r²SCAN run on La₁₂Ni₆Ge (#204), Hᵢ finished: binding energy of a single interstitial H atom = 0.93 eV, ΔV on adding one H atom = 2.5 Å³, change in total magnetization of the cell upon insertion of one H atom = 0.00 μ_B
r²SCAN run on MgSnN2 (Pna21), interstitial H (remark: may include the filling of a band) finished: binding energy of a single interstitial H atom = -1.17 eV
r²SCAN run on La₅Ni₂Cu₅ (#12), Hᵢ finished: binding energy of a single interstitial H atom = 0.65 eV, ΔV on adding one H atom = 0.8 Å³, change in total magnetization of the cell upon insertion of one H atom = 0.00 μ_B
r²SCAN run on Nb₅In₂ (#12), Hᵢ finished: binding energy of a single interstitial H atom = 0.52 eV, ΔV on adding one H atom = 2.7 Å³, change in total magnetization of the cell upon insertion of one H atom = 0.00 μ_B
r2SCAN+rVV10 run on Pr2ZnBi4 (P-4m2), interstitial H (remark: 4f moments left out) finished: binding energy of a single interstitial H atom = -0.53 eV, ΔV on adding one H atom = 7.1 Å³, change in total magnetization of the cell upon insertion of one H atom = 0.00 μ_B
r²SCAN run on NiRh₁₈Zn₁₀B₈ (#127), Hᵢ finished: binding energy of a single interstitial H atom = -0.02 eV, ΔV on adding one H atom = 3.4 Å³, change in total magnetization of the cell upon insertion of one H atom = -0.39 μ_B
r²SCAN run on CsCl-type PdAl, Hᵢ finished: binding energy of a single interstitial H atom = -1.15 eV, ΔV on adding one H atom = 3.9 Å³, change in total magnetization of the cell upon insertion of one H atom = 0.00 μ_B
r²SCAN run on La₃Mg₅ (#65), Hᵢ finished: binding energy of a single interstitial H atom = 1.09 eV, ΔV on adding one H atom = -24.9 Å³
r²SCAN run on YPdZn (#62), Hᵢ finished: binding energy of a single interstitial H atom = 0.13 eV, ΔV on adding one H atom = 3.2 Å³, change in total magnetization of the cell upon insertion of one H atom = 0.00 μ_B
r²SCAN run on CaCu₉Ga₂ (#141), Hᵢ finished: binding energy of a single interstitial H atom = 0.08 eV, ΔV on adding one H atom = 2.1 Å³, change in total magnetization of the cell upon insertion of one H atom = 0.00 μ_B
r²SCAN run on α-Ta5Si3 (I4/mcm), interstitial H finished: binding energy of a single interstitial H atom = 0.09 eV, ΔV on adding one H atom = 1.6 Å³, change in total magnetization of the cell upon insertion of one H atom = 0.00 μ_B
r2SCAN+rVV10 run on pyrite-type platinum dibismuthide, Hᵢ finished: binding energy of a single interstitial H atom = -0.49 eV, ΔV on adding one H atom = 5.6 Å³, change in total magnetization of the cell upon insertion of one H atom = 0.00 μ_B
r²SCAN run on ordered TiGe₀.₅Si₁.₅ (#59), Hᵢ finished: binding energy of a single interstitial H atom = -1.13 eV, ΔV on adding one H atom = 5.5 Å³, change in total magnetization of the cell upon insertion of one H atom = 0.00 μ_B
r²SCAN run on CaCuIn₅ (#123), Hᵢ (remark: sensitive to the k-mesh) finished: binding energy of a single interstitial H atom = -0.65 eV
r²SCAN run on TiPtSi (#62), Hᵢ finished: binding energy of a single interstitial H atom = -0.31 eV, ΔV on adding one H atom = 1.6 Å³, change in total magnetization of the cell upon insertion of one H atom = 0.00 μ_B
r²SCAN run on HfTi₂N₄ (#63), Hᵢ (remark: in a cell of 28 atoms) finished: binding energy of a single interstitial H atom = 0.26 eV, ΔV on adding one H atom = 2.5 Å³
r²SCAN run on MnNi₁₅Zn₄ (#123), Hᵢ finished: binding energy of a single interstitial H atom = 0.34 eV, ΔV on adding one H atom = 1.9 Å³, change in total magnetization of the cell upon insertion of one H atom = -0.67 μ_B, decrease in total magnetic moment on adding one H atom = 0.67 μ_B
r²SCAN run on PdBi (P63/mmc), interstitial H finished: binding energy of a single interstitial H atom = -0.65 eV, ΔV on adding one H atom = 7.8 Å³, change in total magnetization of the cell upon insertion of one H atom = 0.00 μ_B
r²SCAN run on SmPdIn (#189), Hᵢ (remark: 4f moments left out) finished: binding energy of a single interstitial H atom = 0.47 eV, ΔV on adding one H atom = 3.9 Å³, change in total magnetization of the cell upon insertion of one H atom = 0.00 μ_B
r²SCAN run on Gd₃Cu₂ZnSb₄ (#122), Hᵢ finished: binding energy of a single interstitial H atom = -0.51 eV, ΔV on adding one H atom = 10.0 Å³, change in total magnetization of the cell upon insertion of one H atom = -0.36 μ_B
r²SCAN run on Mo3Zn2N (P4132), interstitial H finished: binding energy of a single interstitial H atom = -0.88 eV, ΔV on adding one H atom = 3.4 Å³, change in total magnetization of the cell upon insertion of one H atom = 0.00 μ_B
r²SCAN run on ThFeAsN (#129), Hᵢ (remark: may include the filling of a band) finished: binding energy of a single interstitial H atom = -0.79 eV
r²SCAN run on monoclinic LuAM, Hᵢ finished: binding energy of a single interstitial H atom = -2.23 eV, ΔV on adding one H atom = 0.9 Å³, change in total magnetization of the cell upon insertion of one H atom = 1 μ_B
r²SCAN run on TiW₃ (#225), Hᵢ finished: binding energy of a single interstitial H atom = -0.01 eV, ΔV on adding one H atom = 2.9 Å³, change in total magnetization of the cell upon insertion of one H atom = 0.00 μ_B
r²SCAN run on YMgCu₁₀ (#160), Hᵢ finished: binding energy of a single interstitial H atom = 0.01 eV, ΔV on adding one H atom = 2.7 Å³, change in total magnetization of the cell upon insertion of one H atom = 0.00 μ_B
r²SCAN run on ScRh₁₈Zn₁₀B₈ (#127), Hᵢ finished: binding energy of a single interstitial H atom = 0.05 eV, ΔV on adding one H atom = 3.6 Å³, change in total magnetization of the cell upon insertion of one H atom = 0.00 μ_B
r²SCAN run on L12 Ni₃Ge, Hᵢ finished: binding energy of a single interstitial H atom = 0.23 eV, ΔV on adding one H atom = 2.1 Å³, change in total magnetization of the cell upon insertion of one H atom = -1.08 μ_B
r2SCAN+rVV10 run on LaGaBi₂ (#191), Hᵢ finished: binding energy of a single interstitial H atom = -0.30 eV, ΔV on adding one H atom = 6.2 Å³, change in total magnetization of the cell upon insertion of one H atom = 0.00 μ_B
r²SCAN run on MoNi₂Rh (#25), Hᵢ finished: binding energy of a single interstitial H atom = -0.17 eV, ΔV on adding one H atom = 2.1 Å³, change in total magnetization of the cell upon insertion of one H atom = 0.00 μ_B
r²SCAN run on Ni₇PdSi₈ (#2), Hᵢ finished: binding energy of a single interstitial H atom = -1.03 eV, ΔV on adding one H atom = 3.1 Å³, change in total magnetization of the cell upon insertion of one H atom = 0.00 μ_B
r²SCAN run on Sc4Ni2In5 (Pbam), interstitial H finished: binding energy of a single interstitial H atom = 0.74 eV, ΔV on adding one H atom = 2.3 Å³, change in total magnetization of the cell upon insertion of one H atom = 0.00 μ_B
r²SCAN run on Ti₄GeN₂ (#63), Hᵢ finished: binding energy of a single interstitial H atom = 0.37 eV, ΔV on adding one H atom = 1.7 Å³, change in total magnetization of the cell upon insertion of one H atom = 0.00 μ_B